Compound	Symmetry	Case	Method	Result
tetragonal Ti4TaAl5	P4/mmm	In substitutional on Al (In_Al) (site 2 of 3), on 1 of 20 sublattice sites	r²SCAN	lattice constant a 2.821 Å; lattice constant c 20.46 Å; mean distance from the doped site to its 12 nearest neighbours 2.900 Å; change in volume per atom 0.921 %
scheelite-type ScVO4	I41/a	As substitutional on vanadium (As_V), on 1 of 8 sublattice sites	HSE	lattice constant a 4.832 Å; lattice constant c 10.65 Å; mean distance from the doped site to its 4 nearest neighbours 1.696 Å; change in volume per atom -0.136 %
tetragonal Mn2Fe5Ni7	P4/mmm	Ag substitutional on Ni (Ag_Ni) (site 2 of 4), 7.14% Ag substitution	GGA-PBEsol	lattice constant a 2.466 Å; lattice constant c 25.15 Å; mean distance from the doped site to its 12 nearest neighbours 2.580 Å; change in volume per atom 2.308 %
Rb$_2$LiAlH$_6$	Fm$\bar{3}$m	substitutional K impurity at the Rb site, substituted fraction x = 1/8	r²SCAN	lattice constant a 8.040 Å; mean distance from the doped site to its 12 nearest neighbours 2.804 Å; change in volume per atom -1.059 %
CuAl5	P4/mmm	Si substituting for Al (site 1 of 3), 1 in 20	r²SCAN	lattice constant a 2.776 Å; lattice constant c 11.65 Å; mean distance from the doped site to its 12 nearest neighbours 2.826 Å; change in volume per atom -0.753 %
ScRhAu2	P4/mmm	W substituting for Sc, 1 in 8	r²SCAN	lattice constant a 3.985 Å; lattice constant c 4.169 Å; mean distance from the doped site to its 12 nearest neighbours 2.819 Å; change in volume per atom 0.035 %
cubic MgRh2	Fd-3m	Pb substitutional on Mg (Pb_Mg), 25% Pb substitution	r²SCAN	lattice constant a 7.280 Å; mean distance from the doped site to its 16 nearest neighbours 3.077 Å; change in volume per atom 1.699 %
hexagonal TiIrSi	P-6m2	-	r²SCAN	lattice constant a 4.163 Å; lattice constant c 2.864 Å; density 10.36 g/cm³; mean distance to the nearest neighbour 2.535 Å; mean distance from Si to its 3 nearest neighbours 2.404 Å